{"compound": "a-HfO2 with a surface OH coverage of 6.7 per nm²", "system": "reaction O-H* + Hf(NMe2)4 → O-Hf(NMe2)3* + HNMe2 (Hf(NMe2)4 = tetrakis(dimethylamido)hafnium) at a full inhibitor layer of 1,2,4-triazole (bound by triazole + OH* → C2H2N3* + H2O; 4.2 per nm²), less one molecule per cell,, 1.19 nm² cell, gas at 10 Pa", "method": "transition-state theory on HSE06-D3(BJ)//r2SCAN+rVV10", "remark": "not checked against measurements; one patch of a glass that a learned potential made; the top may be a constrained point on the way into the layer; with estimated vibrations", "Arrhenius activation energy of the reaction from the adsorbed state (250 °C) [eV]": 0.71, "log10 of the rate constant of the reaction from the adsorbed state in s⁻¹ (250 °C)": 6.3}
{"compound": "clean copper (111) surface", "system": "(2,4-dimethylpentadienyl)(ethylcyclopentadienyl)ruthenium adsorbed on a full inhibitor layer of acetic acid (bound by AcOH → C2H3O2* + ½ H2; 6.7 per nm²), less one molecule per cell,, 1.48 nm² cell", "method": "transition-state theory on optB88-vdW//r2SCAN+rVV10", "remark": "not checked against measurements; with estimated vibrations", "Arrhenius activation energy of molecular desorption (250 °C) [eV]": 0.79, "log10 of the rate constant of molecular desorption in s⁻¹ (150 °C)": 9.5, "log10 of the rate constant of molecular desorption in s⁻¹ (250 °C)": 11.3, "log10 of the rate constant of molecular desorption in s⁻¹ (350 °C)": 12.5}